Au4N3Br3 (C2)
functional: r2SCAN
calculated band gap: 0.21 eV

Sn₂GeSeTe₂ (P3m1, #156), +3% shear strain between [1-100] and [0001]
functional: PBE
calculated band gap: 0.21 eV

rutile MgF2 (P42/mnm), -4.5% uniaxial strain along [100], other dimensions held
functional: HSE06@PBE
calculated band gap: 9.66 eV
experimental value: unstrained MgF2 (P42/mnm): optical gap 11.8 eV (single crystal, approximate one-photon absorption edge)

berndtite (SnS₂) (P3̄m1, #164), +0.8% biaxial strain in the (0001) plane
functional: PBE0
calculated band gap: 2.59 eV
experimental value: SnS2 (P-3m1): band gap 2.1 eV (n-type)

TlSe (P6₃/mmc, #194), started as NiAs type
functional: MS2
calculated band gap: 0.00 eV
experimental value: TlSe (I4/mcm): band gap 0.74 eV (298 K)

ordered GaP₀.₅Sb₀.₅ (R3m, #160), -1% biaxial strain in the (0001) plane
functional: r2SCAN
calculated band gap: 0.00 eV

ZrTi₅ (P6̄m2, #187), at 5 GPa
functional: r2SCAN
calculated band gap: 0.00 eV

CuGa5S8 (P-42m)
functional: r2SCAN
calculated band gap: 1.34 eV
experimental value: CuGa5S8 (amorphous): band gap 2.0 eV (film, spray pyrolysis)